Computed values

With r2SCAN+rVV10, we obtain for the band of the Si-O stretch of OH bonded to Si (mixed with the motion of the slab's own bonds; 2 modes per cell) on dried amorphous SiO2 with strained, exposed Si sites and 1.4 free OH/nm² (in-plane cell area of 1.5 nm²) (remark: such values missed their lab check in r2SCAN+rVV10; one small patch, and a learned potential made the glass) an ω_harm (lowest mode of the band) of 955 cm-1 and a ν̃_harm of the band's highest-wavenumber component of 966 cm-1.